BLYP run on Rh4CoAl5 [P4/mmm], (101) surface, 11.6 Å film finished: net magnetic moment μ = 0.00 μB per atom
TM run on Fe2Co3Ni2(100) [C2/m], 3.8 Å film finished: net magnetic moment μ = 1.83 μB per atom
HSE06 run on FePt3Ga(001) [C2/c], 4.4 Å film finished: net magnetic moment μ = 0.86 μB per atom
PBEsol run on MnCoGe [Cmcm] finished: net magnetic moment μ = 0.98 μB per atom [observed: MnCoGe (TiNiSi type, Pnma): saturation moment per atom 1.38 μB]
HSE12 run on Pt6Ni5Al [C2/m], (100) surface, 19.4 Å film finished: net magnetic moment μ = 0.66 μB per atom
r2SCAN run on iron pernitride (FeN2) [Pnnm] (remark: doubtful: it relaxed to a cell whose proportions differ from the given one's by over 8%) finished: net magnetic moment μ = 0.59 μB per atom
HLE17 run on chromium thiochloride (CrSCl) [P3m1] finished: net magnetic moment μ = 1.00 μB per atom
optB88-vdW run on Ti5NbCo4(110) [P4/mmm], 6.3 Å film finished: net magnetic moment μ = 0.02 μB per atom
PBEsol run on WCo5Pt6 [Cmmm], (010) surface, 11.3 Å film finished: net magnetic moment μ = 0.74 μB per atom
HSE06 run on Zr2Ti2CrN5 [I4mm], (110) surface, 4.4 Å film (remark: not the ground state) finished: net magnetic moment μ = 0.36 μB per atom
TM run on ZrMoO4(110) [I4_1/amd], 7.0 Å film finished: net magnetic moment μ = 0.33 μB per atom
r2SCAN run on Rh2Co4Pt [R3m], (11-20) surface, 6.5 Å film finished: net magnetic moment μ = 1.44 μB per atom
r2SCAN run on Fe5Co3Pt2(110) [P4/mmm], 7.7 Å film finished: net magnetic moment μ = 2.18 μB per atom
GAM run on H2V2O5(100) [C2/m], 11.9 Å film finished: net magnetic moment μ = 0.22 μB per atom
PBEsol run on VFe2Pt2, (001) film, about 8 Å thick ({110} on the underlying tetragonal axes), with Pd for the outermost Pt (remark: doubtful) finished: net magnetic moment μ = 0.80 μB per atom
HSE06 run on Rh3NiGa2 [P4/mmm], (110) surface, 6.3 Å film finished: net magnetic moment μ = 0.34 μB per atom
PBEsol run on L21 TiFe2Ga(110), 6.1 Å film (remark: doubtful) finished: net magnetic moment μ = 0.48 μB per atom
HSE06 run on ZrMnGe2 [P4/nmm] finished: net magnetic moment μ = 0.95 μB per atom
PBEsol run on MnAuCuAl [F-43m] finished: net magnetic moment μ = 0.91 μB per atom
vdW-DF2 run on manganese(IV) oxide (MnO2) [Fd-3m], (001) face, 4.0 Å film (remark: not the ground state) finished: net magnetic moment μ = 1.00 μB per atom
r2SCAN run on FePd2Cu(100) [I4/mmm], 3.9 Å film finished: net magnetic moment μ = 0.99 μB per atom
HSE06 run on Cs2InCrI6(110) [Fm-3m], 12.5 Å film (remark: not the ground state) finished: net magnetic moment μ = 0.30 μB per atom
r2SCAN run on Co3Pd [Pm-3m], (111) surface, 8.3 Å film finished: net magnetic moment μ = 1.51 μB per atom
r2SCAN+rVV10 run on FeNi6 [R-3] finished: net magnetic moment μ = 1.04 μB per atom
v2-sregTM run on VNbO4(001) [P2/c], 5.0 Å film finished: net magnetic moment μ = 0.33 μB per atom
PBEsol run on Mn3Fe3Co [R3m] (remark: not the ground state; doubtful) finished: net magnetic moment μ = 0.28 μB per atom
GAM run on Ni8Sb [I4/mmm], (100) surface, 11.3 Å film finished: net magnetic moment μ = 0.35 μB per atom
HISS run on Ba2CuP2O8, (001)-oriented film, about 13 Å thick (remark: not the ground state) finished: net magnetic moment μ = 0.08 μB per atom
HSE06 run on Fe5Co4Pd [P4/m], (110) surface, 9.0 Å film finished: net magnetic moment μ = 2.40 μB per atom
PBEsol+SOC run on dicesium uranium hexabromide (Cs2UBr6) [Fm-3m], (111) face, 19.1 Å film finished: net magnetic moment μ = 0.18 μB per atom
HSE06 run on ScCr2Te4 [C2/m] finished: net magnetic moment μ = 1.00 μB per atom
PBEsol run on RuCo3Ni3Zn [Fmm2] (remark: doubtful) finished: net magnetic moment μ = 0.50 μB per atom